Computed values

According to r²SCAN, a substitutional As impurity at the O site (As_O) (6-fold site) in tetragonal strontium titanate (substitution level 1/24) has a lattice constant a of 5.528 Å, a lattice constant c of 8.172 Å, a mean distance from the doped site to its 2 nearest neighbours of 2.351 Å and a change in volume per atom of 4.789 %.
At the PBEsol level, the (110) surface of cubic cerium monoxide (CeO) in Fm-3m, #225 (film thickness 12.2 Å) shows a density of states within about 0.2 eV of the Fermi level of 2.079 states/eV per atom.
At the HSE06 level, Sc6GeTe5 in C2/m shows a density of states within about 0.4 eV of the Fermi level of 0.436 states/eV per atom.
According to HSE06, a substitutional Sb impurity at the Te site (Sb_Te) (site 2 of 4) in a sheet of TaMoTe4 (substitution level 1/24) has a density of states within about 0.4 eV of the Fermi level of 0.275 states/eV per atom.